DFT results

adsorbate-free Cu2O(111), ordered monolayer of the alcohol C4H10O (R-OH → RO* + H*, R = butyl, H* on a surface anion), 1-molecule cell, 3.23 molecules/nm² by BEEF-vdW on rev-vdW-DF2 geometries (remark: not checked against measurements; a non-stoichiometric surface may be more stable; protons moved, so the layer isn't quite the equation's product; includes a rearrangement of the surface) -> SAM formation energy per molecule vs the unfunctionalized surface and gas-phase precursor (negative if exothermic) -1.19 eV
Ru grown pseudomorphically on V(110) by r2SCAN+rVV10 (remark: this method missed its lab check on wetting; the slab's magnetism may be an artefact) -> formation energy per atom of monolayer 2 relative to the unstrained bulk metal 0.64 eV, formation energy per atom of monolayer 3 relative to the unstrained bulk metal 0.29 eV, energy per atom to bury the first monolayer beneath the top substrate layer 0.14 eV
tetragonal HfO2 in P42/nmc with Zr on 50% of cation sites, dopants filling adjacent cation planes in sequence, normal to b of the polar phase, unstrained Hf16Zr16O64 supercell by PBEsol (remark: the same calculation in r2SCAN+rVV10 missed its lab check) -> ΔE relative to the polar Pca2_1 phase 50.9 meV per formula unit
amorphous In-Ga-Zn oxide (In:Ga:Zn = 1:2:1), Ga atom (bonded to 4 O; to 5 O without the defect; 2.35 Å from the defect) at an O vacancy holding two H (charge 0; as two H on metals; the missing O was bonded to 1 Ga and 3 Zn; nearest metals Zn at 1.7 Å, Zn at 1.9 Å, Zn at 1.9 Å, Ga at 2.4 Å and In at 3.5 Å) by LAK on r2SCAN geometries (remark: such values missed their lab check; a learned potential made the glass; includes a lasting rearrangement of the glass) -> ⁷¹Ga QCC (C_Q) 23.0 MHz
H3PO4-induced splitting of the Si–N bond in a water-solvated silicon nitride cluster (Si(OH)3-NH2), 1 further explicit water, etchant at 1 mol/L, associative path by DLPNO-CCSD(T)/CBS//B3LYP-D4 plus ωB97M-V/SMD solvation (remark: this method missed its lab check; the change with temperature is unreliable; ωB97M-V's Si-N barriers are far below those from measured etch rates) -> log10 of the Eyring rate constant per bond (s⁻¹) at 80 °C and 1 M etchant 9.1, log10 of the Eyring rate constant per bond (s⁻¹) at 160 °C and 1 M etchant 10.0
low-density amorphous InGaZnO4 (4.75 g/cm³), O atom (bonded to 1 In, 1 Ga and 1 Zn; 3.41 Å from the defect) at interstitial H (charge -1; as H on metal; nearest metals Ga at 1.5 Å, In at 3.0 Å, Ga at 3.2 Å, Ga at 3.4 Å and Ga at 3.5 Å) by r²SCAN (remark: not checked against measurements; a learned potential made the glass; usually not the lowest form at this charge; without the cell's charged background, about 0.2 eV higher per unit of positive charge; with the core hole its sign may differ) -> initial-state O 1s core-level shift (CLS) from the mean O binding energy in the defect-free film -0.35 eV, O 1s BE shift (initial state only, same atom, defective minus pristine) -0.25 eV
oxidative addition reaction Ni(CO)3 + CH3OH → NiH(CH3O)(CO)3 in the gas phase by ωB97X-D3(BJ) (remark: the path may end in a higher isomer of the product) -> distance in the product between the formerly bonded O and H atoms 3.33 Å, Mayer bond order between the formerly bonded O and H atoms in the product 0.06, interatomic distance R(Ni-O) of the newly created bond in the product 1.87 Å, Mayer bond order of the product's new nickel–oxygen bond 0.77, interatomic distance R(Ni-H) of the newly created bond in the product 1.46 Å, Mayer bond order of the product's new nickel–hydrogen bond 0.79
an adlayer of atomic Si on Co/Si-terminated CoSi2(110), 1.21 nm² cell by r2SCAN+rVV10//rev-vdW-DF2 (remark: not checked against measurements; at best metastable in rev-vdW-DF2) -> adsorbate formation energy averaged over the layer, 16.5 nm⁻², with chemical potentials set by SiH4(g) and H2(g) -0.24 eV
Si3N4/Al0.25Ga0.75N stack with interfaces on the polar Al0.25Ga0.75N faces, model's 3 N atoms bonded to two Si, one Ga and one H in the amorphous Si3N4 in a stack by PBEsol on HSE06 geometries (remark: atoms' shifts narrowly missed their lab check; one small model of the interface; includes this model's interface dipole) -> mean initial-state N 1s BE shift vs. the mean line inside the Al0.25Ga0.75N 0.63 eV, lower end of the range of initial-state N 1s binding energy shifts from the average line inside the Al0.25Ga0.75N 0.03 eV, maximum nitrogen 1s binding-energy shift neglecting final-state relaxation, relative to the Al0.25Ga0.75N-interior mean 1.11 eV
H_i at the Σ5 (210)[001] STGB of CsCl-type NiAl, best interstitial site found, one segregated atom per 0.73 nm² of boundary plane by r²SCAN (remark: not checked against measurements) -> interstitial segregation energy with respect to bulk NiAl (negative if segregation is exothermic) -0.69 eV
interstitial O at the Σ27 35.4° asymmetric GB (1 -4 1)/(-11 -4 5) in fcc Cu, stability rank 1 (of 91 sites, from the most stable down) by ML interatomic potential, 1.23 solute atoms per nm² of area by PBEsol (remark: not checked against measurements) -> segregation energy, E_seg = E(segregated) − E(most stable site in bulk Cu) -1.32 eV
bare Ru(0001), C atom (bonded to H, N and C, and to Ru of the surface; one of 2 alike) of intact adsorbed pyridine, coverage 0.99 per nm² by PBEsol ΔSCF on r2SCAN+rVV10 geometries (remark: its lab check passed, but had no case like this) -> C 1s BE (vs. EF, one-point calibration to experiment) 285.16 eV